Fe2Pt2PdNi2 (C2/m) was studied in rMS-RPBEl, where its net magnetization equals 1.2 Bohr magnetons per atom.
Within HISS, the (10-11) surface of Tl2CrF6 (P-3m1) (10.4 Å film) is found to have a net magnetization of 0.2 Bohr magnetons per atom.
Within r2SCAN meta-GGA, rhombohedral CuPtF6 (#148) is found to have a net magnetization of 0.1 Bohr magnetons per atom.
Within r2SCAN meta-GGA, a (100)-oriented tetragonal BaFeRhP2 surface (#119) (t_film = 5.8 Å) is found to have a net magnetization of 0.4 Bohr magnetons per atom.
MnCoPdAu6 (Cm) was studied in HSE06 hybrid DFT, where its net magnetization equals 0.7 Bohr magnetons per atom.
Within HLE17, a (100)-oriented tetragonal MnFeHfSi2 surface (#119) (t_film = 7.4 Å) is found to have a net magnetization of 1.0 Bohr magnetons per atom.
Within HSE06 hybrid DFT, a (001)-oriented film of AgSnMnTe3 (thickness: approx. 9 Å, indexing: ordered cell, substitution: Se for outermost Te) is found to have a net magnetization of 0.7 Bohr magnetons per atom.
The (110) surface of VGeO4 (I41md) (4.4 Å film) was studied in r2SCAN meta-GGA, where its net magnetization equals 0.2 Bohr magnetons per atom.
Within mBEEF, U2ReAl3 (P63/mmc) is found to have a net magnetization of 0.8 Bohr magnetons per atom.
hexagonal FeCo3Ni3 (#176) was studied in r2SCAN meta-GGA, where its net magnetization equals 1.5 Bohr magnetons per atom.
a (110)-oriented cubic MnRu2As surface (#225) (t_film = 8.4 Å) was studied in HSE06 hybrid DFT, where its net magnetization equals 0.9 Bohr magnetons per atom.
Within TM, the (100) surface of Rb2CrCl4 (I4/mmm) (12.4 Å film) is found to have a net magnetization of 0.6 Bohr magnetons per atom.